crystal  theory  remark  height of the Bi atom above the outermost atomic plane (q = 0) [Å]  net Bader charge of Bi in the 0 charge state [e]  net magnetic moment from spin at q = -1 [μB]  separation between the Bi atom and its closest neighbour, Se, for q = -1 [Å]  net Bader charge of Bi in the -1 charge state [e]
Bi adatom on freestanding monolayer 1T-PtSe₂  HSE06 hybrid DFT  such sites, shapes and spins missed their lab check  1.40  0.68  0.0  2.56  0.80